First-principles data

Al_C in 4H-SiC (in its lowest form at each charge) was studied in HSE (remark: the same atoms are lower as another defect; its two charges lie on unlike sites or axes; not checked against measurements), where its transition level above valence band (0/-1) equals 1.88 eV, its pressure coefficient of the transition level's height above the valence band (0/-1) equals 9 meV/GPa and its pressure coefficient of the transition level's depth below the conduction band (0/-1) equals -7 meV/GPa. As measured, SiC (4H, P63mc) has a defect level above the valence band of 198 meV (for Al, 298 K, acceptor, hexagonal site).
Ti_In in zinc-blende InAs (space group F4̄3m) was studied in r2SCAN+rVV10 with HSE06 band edges + a hydrogenic model with r2SCAN's band mass (remark: spin-orbit coupling matters here, and is left out; less sure for a partly filled d or f shell; this method missed its lab check), where its transition level above valence band (+1/0) equals 0.42 eV and its transition level below conduction band (+1/0) equals 0.00 eV.
Within HISS, Mn on Ga's site in zinc-blende GaAs (space group F-43m) (net spin 4 μB at charge 0 and 5 μB at charge -1) (remark: depends on the cell's size; this method missed its lab check) is found to have a transition level above valence band (0/-1) of 0.12 eV and a transition level below conduction band (0/-1) of 1.60 eV. When GaAs (F-43m) is measured, the defect level above the valence band is 110 meV (for Mn, acceptor, approximate) and the defect level above the valence band is 0.12 eV (for Mn, acceptor).
Within r2SCAN+rVV10 with HSE06 band edges, Ta_B in h-BN (remark: spin-orbit coupling matters here, and is left out; less sure for a partly filled d or f shell; an unsure finite-size correction; the host's gap may be too narrow) is found to have a transition level above valence band (+2/+1) of 2.02 eV and a transition level below conduction band (+2/+1) of 3.49 eV.
Within HSEsol, a vacancy of La in rhombohedral LaAlO3 (space group R-3c) (in its lowest form at each charge) (remark: not checked against measurements) is found to have a transition level above valence band (-1/-2) of 0.59 eV.
P_Al in wurtzite AlN was studied in r2SCAN with HSE06 band edges (remark: the host's gap may be too narrow), where its transition level above valence band (+2/0) equals 4.06 eV, its transition level below conduction band (+2/0) equals 1.54 eV, its transition level above valence band (0/-2) equals 4.77 eV and its transition level below conduction band (0/-2) equals 0.82 eV.
Within r2SCAN+rVV10 + spin-orbit coupling, Cl on the Se sublattice in 2D Janus WSSe (2H, free-standing monolayer) (remark: such values missed their lab check) is found to have a transition level above valence band (+1/0) of 0.95 eV, a transition level below conduction band (+1/0) of 0.63 eV, a transition level relative to the vacuum level (+1/0) of -4.48 eV, a transition level above valence band (0/-1) of 1.71 eV, a transition level below conduction band (0/-1) of -0.14 eV and a transition level relative to the vacuum level (0/-1) of -3.71 eV.
Auᵢ in baddeleyite-type HfO₂ was studied in HSE (remark: a lower state may be missing; spin-orbit coupling matters here, and is left out; the carriers may be the host's own; less sure for a partly filled d or f shell; the host's gap may be too narrow; this method missed its lab check), where its transition level above valence band (+3/+1) equals 2.11 eV, its transition level below conduction band (+3/+1) equals 3.58 eV, its transition level above valence band (+1/-1) equals 3.86 eV and its transition level below conduction band (+1/-1) equals 1.83 eV.